According to HSE06 hybrid DFT, the (010) In<sub>5</sub>P<sub>4</sub>Sb surface [Cm] (slab thickness = 8.5 Å) has an electron affinity of 3.66 eV.

At the r2SCAN meta-GGA level, CdMgO<sub>2</sub> [Pmmn] shows a mean electron mass of 0.26 m_e.

At the HSE06 hybrid DFT level, SnLiRbBrCl<sub>5</sub> [P1] shows a mean distance from Br to its 2 nearest neighbours of 2.710 Å.

According to SG4, C<sub>N</sub> (next to 3 Hf and 3 Zr) in NbZr<sub>2</sub>HfN<sub>4</sub> [R-3m] (doped with 6.25% carbon) has a density of states within about 0.4 eV of the Fermi level of 0.317 states/eV per atom.

According to DFT (PBEsol), Cd<sub>3</sub>Zn<sub>2</sub>Sc<sub>6</sub>Si [Amm2] has an energy of formation of -0.40 eV/atom.

At the MACE-MPA-0 (machine-learned potential) level, the (110) CrScO<sub>4</sub> surface [I4<sub>1</sub>/amd] (slab thickness = 4.8 Å) shows a surface energy of 0.59 J/m2.

At the HSE06+D3 level, Bi7SbS12 [Pm] shows a volume of 25.0 Å³/atom.

According to MGGAC, V<sub>Ba</sub><sup>0</sup> in NbTiBa<sub>2</sub>O<sub>6</sub> [Fm-3m] (calculated in a cell of 40 atoms) has a density of states within about 0.4 eV of the Fermi level of 0.180 states/eV per atom.